In the lab, the (001) surface of Mo (Im-3m) shows a work function of 4.53 eV (bcc, single crystal, (001) face). GGA-PBE predicts that the (0 0 1) Mo surface [Im-3m] (6.3 Å thin film) has a work function of 3.84 eV. GGA-PBEsol gives the (1 0 0) Cu2Sb-type MnAlGe surface [P4/nmm] (5.8 Å thin film) a work function of 4.63 eV. GGA-PBE predicts that the (11-20) AgRu surface [P-6m2] (4.0 Å thin film) has a work function of 4.38 eV. GGA-PBE gives the (11-20) ZrTaC2 surface [R-3m] (6.4 Å thin film) a work function of 3.70 eV. GGA-PBE predicts that the (1 0 0) TiMo surface [Cmmm] (6.4 Å thin film) has a work function of 3.62 eV. RPBE predicts that the (110) surface of MnZnPd2 [Pmmm] (9.0 Å film) has a work function of 4.40 eV. GGA-PBE gives a two-dimensional crystal of TiSnS2TeSe (remark: doubtful) a work function of 5.54 eV. GGA-PBE gives the (0 0 1) CuSe2 surface [Pa-3] (12.0 Å thin film) a work function of 5.00 eV.